Calculated properties

According to optB88-vdW, the yttrium tetraboride (101) surface (space group #127) (6.9 Å film) has a work function of 4.15 eV. Experiment gives YB4 (phase not stated) a work function of 3.45 eV (1890 K, effective work function, approximate, thermionic emission).
At the DFT (r2SCAN) level, neutral antisite gold on the platinum sublattice in Au$_4$Pt (space group #87) (30-atom cell) shows a mean outward shift of the defect site's first shell of neighbours of 0.019 Å and a largest shift of a host atom of 0.031 Å.
According to DFT (r2SCAN), a sheet of indium trichloride has a mean in-plane Young's modulus of the sheet of 20.51 N/m.
At the PET-OMAD-S+D3(BJ) (machine-learned potential) level, a sheet of ordered WSe$_{1.5}$Te$_{0.5}$ (space group #10) (1 layer) shows a cleavage energy of 0.92 J/m².
At the DD-r2SCANH level, a neutral S interstitial in MgZn5S5Se (space group Cm) (36-atom cell) shows a calculated widest gap near the Fermi level of 3.033 eV and a calculated gap between filled and empty levels of 3.033 eV.
At the hybrid DFT (HSE06) level, the Ga$_2$InTe$_4$ (101) surface (space group #121) (10.9 Å film) shows a calculated smallest direct gap of 0.340 eV.
At the DFT (PBEsol) level, a (10-10) film of Ag$_5$Pt (about 13 Å thick ({11-20} on the underlying hexagonal axes), with Au for the outermost Ag) shows a mean distance to the nearest neighbour of 2.759 Å, a height between the outermost atoms of 11.18 Å and a distance from a replaced site to the nearest atom of the rest of the film of 2.709 Å.
At the DFT (r2SCAN) level, a tantalum-on-cobalt substitution in Co$_3$Si (space group #194) (1 in 18) shows a density of states within about 0.4 eV of the Fermi level of 1.004 states/eV per atom.
According to DFT (PBEsol), La$_2$PPd$_6$ (space group #166) has a bulk modulus of 136 GPa.
According to DFT (PBEsol), the Pt$_7$V (100) surface (space group #139) (7.8 Å film) has a work function of 5.50 eV.
According to optB88-vdW, the HfIrSn (110) surface (space group #216) (4.5 Å film) has a calculated band gap of 0.00 eV.
At the PET-OMAD-S (machine-learned potential) level, CuSiP2 (space group I-42d) shows a volume of 17.5 Å³ per atom.
At the MEAM (force field) level, the CoFeMn$_2$ (100) surface (space group #139) (3.4 Å film) shows a surface energy of 1.83 J/m².
At the DFT (PBEsol) level, Ag substituting for In (14-fold site) in SrCaLa2In4 (space group R-3m) (1 in 16) shows a density of states within about 0.4 eV of the Fermi level of 0.702 states/eV per atom.
According to hybrid DFT (HSE06), the Cs$_4$O$_4$Ru (001) surface (space group #87) (8.8 Å film) (remark: not the ground state) has a mean distance to the nearest neighbour of 2.243 Å, a distance between the film's outermost nuclei of 6.170 Å and a shortest distance between two atoms of 1.885 Å.
According to r2SCAN+SOC, the FLaPRh (100) surface (space group #129) (7.8 Å film) (remark: doubtful: it includes the strain energy of another functional's geometry) has a surface energy of 1.11 J/m².
At the HISS level, the ordered Mg$_{0.75}$Zn$_{0.25}$O (010) surface (space group #8) (6.6 Å film) shows an ionization energy of 7.15 eV.
According to PET-OMat-S (machine-learned potential), a neutral arsenic-site vacancy in ordered RhNiAs$_{0.5}$P$_{0.5}$ (space group #99) (24-atom cell, from the pure elements) has a formation energy of 2.92 eV.
According to DFT (r2SCAN), a neutral Ga-on-Al antisite in Ga4AlAs5 (space group I-4m2) (50-atom cell, from the pure elements) has a formation energy of 0.34 eV.
According to hybrid DFT (HSE06), the AlC$_2$Hf (110) surface (space group #123) (13.5 Å film) has a density of states within about 0.2 eV of the Fermi level of 0.477 states/eV per atom.
According to HISS, the Fr$_2$I$_6$Th (10-10) surface (space group #164) (7.3 Å film) has an electron affinity of 2.08 eV.
At the DFT (PBEsol) level, the MoTa$_2$Ti$_6$ (11-20) surface (space group #147) (3.9 Å film) shows a surface energy of 2.16 J/m².
According to DFT (PBEsol), the (010) surface of MnCoGe (space group Pnma) (5.6 Å film) (remark: doubtful) has a density of states within about 0.2 eV of the Fermi level of 0.844 states/eV per atom and a spin polarisation near the Fermi level of -26.06 %.
At the hybrid DFT (HSE06) level, the (111) facet of lithium hexahydridoplatinate(IV) (space group #225) (11.4 Å film) shows a calculated smallest direct gap of 4.565 eV.